Computed values

monoclinic HfO2 (P21/c), W on Hf's site next to a vacancy of O, on the O site with 4 Hf neighbours at a mean 2.20 Å, net spin 2 μB at charge +2 and 1 μB at charge +1, in a metastable form at charge +2 | HISS (remark: the host also self-traps holes; such barriers missed their lab check, and real ones can be far lower) | classical thermal barrier for hole capture from the 1D configuration-coordinate model, starting charge state +1: 1.80 eV | ΔE$_b$ for h⁺ capture (Marcus), initial charge state +1: 1.43 eV
Si, iron–germanium defect pair (Fe$_{\mathrm{i}}$–Ge$_{\mathrm{Si}}$), net spin 3 μB at charge +1 and 2 μB at charge 0 | DFT-HSE06 (remark: the pair isn't bound at some charges; from an extrapolated curve; such barriers missed their lab check, and real ones can be far lower) | classical thermal barrier for hole capture from the 1D configuration-coordinate model, starting charge state 0: 1.24 eV
monoclinic Ga$_2$O$_3$, hydrogen–nitrogen defect pair (H$_{\mathrm{i}}$–N$_{\mathrm{O}}$), on the O site with 3 Ga neighbours at a mean 1.87 Å, net spin 1 μB at charge +1 and 0 μB at charge 0, in a metastable form at charge +1 | HISS (remark: one charge is never the lowest (negative U); such barriers missed their lab check, and real ones can be far lower) | classical barrier for electron capture at charge state +1 (configuration-coordinate diagram): 1.06 eV
HfZrO$_4$ (Pc), sulfur at the oxygen position (S$_{\mathrm{O}}$), on the O site with 2 Hf + 2 Zr neighbours at a mean 2.19 Å, net spin 0 μB at charge +4 and 1 μB at charge +3, in a metastable form at charge +3 | HISS (remark: it has rearranged away from the named sites; one charge is never the lowest (negative U); the carrier changes its orbital on the way; one vibration describes it poorly; an unsure charge correction; the host also self-traps holes; such barriers missed their lab check, and real ones can be far lower) | classical thermal barrier for hole capture from the 1D configuration-coordinate model, starting charge state +3: 0.02 eV | ΔE$_b$ for h⁺ capture (Marcus), initial charge state +3: 0.07 eV
bixbyite In$_2$O$_3$ (Ia$\bar{3}$), vacancy–hafnium defect pair (V$_{\mathrm{O}}$–Hf$_{\mathrm{In}}$), on the In site with 6 O neighbours at a mean 2.19 Å, net spin 1 μB at charge +2 and 0 μB at charge +1 | HISS (remark: the pair isn't bound at some charges; the host also self-traps holes; such barriers missed their lab check, and real ones can be far lower) | classical thermal barrier for hole capture from the 1D configuration-coordinate model, starting charge state +1: 0.95 eV
monoclinic ZrO$_2$ (P2$_1$/c), technetium at the zirconium position (Tc$_{\mathrm{Zr}}$), net spin 2 μB at charge -3 and 1 μB at charge -4, in a metastable form at charge -4 | DFT-HSE06 (remark: one charge is never the lowest (negative U); the spin is unsure; one charge would lose its carrier to a band; such barriers missed their lab check, and real ones can be far lower) | classical barrier for electron capture at charge state -3 (configuration-coordinate diagram): 0.34 eV
rutile TiO2 (P42/mnm), Re on Ti's site, net spin 0 μB at charge +3 and 1 μB at charge +2 | HISS (remark: depends on the cell's size; the host also self-traps holes; such barriers missed their lab check, and real ones can be far lower) | classical thermal barrier for hole capture from the 1D configuration-coordinate model, starting charge state +2: 0.23 eV | ΔE$_b$ for h⁺ capture (Marcus), initial charge state +2: 0.23 eV
4H-SiC, zinc at the silicon position (Zn$_{\mathrm{Si}}$), on the hexagonal site of Si, net spin 1 μB at charge -1 and 0 μB at charge -2 | DD-r2SCAN (remark: such barriers missed their lab check, and real ones can be far lower) | classical barrier for electron capture at charge state -1 (configuration-coordinate diagram): 1.27 eV | Marcus barrier for electron capture in charge state -1: 1.83 eV | ΔE$_b$ for h⁺ capture (Marcus), initial charge state -2: 0.67 eV
AlN, aluminum-on-nitrogen antisite (Al$_{\mathrm{N}}$), net spin 1 μB at charge +3 and 0 μB at charge +2, in a metastable form at charge +2 | DFT-r2SCAN (remark: one charge is never the lowest (negative U); such barriers missed their lab check, and real ones can be far lower) | classical barrier for electron capture at charge state +3 (configuration-coordinate diagram): 1.73 eV | Marcus barrier for electron capture in charge state +3: 1.33 eV | classical thermal barrier for hole capture from the 1D configuration-coordinate model, starting charge state +2: 0.48 eV | ΔE$_b$ for h⁺ capture (Marcus), initial charge state +2: 0.41 eV
alpha-Al$_2$O$_3$ (R$\bar{3}$c), vanadium at the aluminum position, net spin 1 μB at charge +1 and 2 μB at charge 0 | DD-r2SCAN (remark: from an extrapolated curve; such barriers missed their lab check, and real ones can be far lower) | classical thermal barrier for hole capture from the 1D configuration-coordinate model, starting charge state 0: 0.83 eV
GaN, vacancy–oxygen defect pair (V$_{\mathrm{Ga}}$–O$_{\mathrm{N}}$), net spin 2 μB at charge 0 and 1 μB at charge -1 | DD-r2SCAN (remark: the spin is unsure; the carrier changes its orbital on the way; from an extrapolated curve; such barriers missed their lab check, and real ones can be far lower) | classical barrier for electron capture at charge state 0 (configuration-coordinate diagram): 0.75 eV
GaAs, osmium at the gallium position (Os$_{\mathrm{Ga}}$), net spin 1 μB at charge 0 and 2 μB at charge -1 | DFT-r2SCAN (remark: the spin is unsure; one charge would lose its carrier to a band; from an extrapolated curve; such barriers missed their lab check, and real ones can be far lower) | classical thermal barrier for hole capture from the 1D configuration-coordinate model, starting charge state -1: 1.62 eV